Formula, Symmetry, Functional, Result
Mn2O12Pb3SiV2, "I41/acd, No. 142", r2SCAN+U, average volume per atom 13 Å^3/atom
Ge2O6Ti (010), "Pnnm, No. 58", DFT (r2SCAN), surface formation energy 1.1 J m-2
AuSn3Sr3, "C2/m, No. 12", DFT (r2SCAN), bulk modulus B0 41 GPa
SSe8 (100), "C2, No. 5", r2SCAN+rVV10, surface formation energy 0.2 J m-2